According to r2SCAN ΔSCF on r2SCAN+rVV10 geometries, a surface Al atom (bonded to 5 O, and to Cl of the adsorbate; 1.6 Å below the adsorbate-free surface's top heavy atom) beside reacted HCl (split into Cl (on Al) and H (on O)) on Al2O3(1-102) (α phase, hydroxylated, terminal OH: 4.1 nm⁻², bridging OH: 4.1 nm⁻²) (coverage 0.82 per nm²) (remark: its lab check passed, but had no case like this; its calibration, in a metal, may not carry over; other products may be lower) has a core-level Al 2p3/2 binding energy (from the vacuum level of the adsorbate-free surface, calibrated to one measured line) of 79.41 eV.